DFT results

formula & symmetry & theory & electron density of states mass [m_e] & effective density of conduction states at 300 K [per cm³] & distance to the next conduction band [eV] & hole mass [m_e] & hole density of states mass [m_e] & effective density of valence states at 300 K [per cm³] \\
\hline
RbCeCl5 & C2/c & r2SCAN+rVV10 & 48 & 8.3e+21 & 0.00 & 7.9 & 12 & 1e+21 \\
Sr2GaTaO6 & C2/m & DFT-r2SCAN & 2.4 & 9.2e+19 & 0.00 & 1.9 & 5.1 & 2.9e+20 \\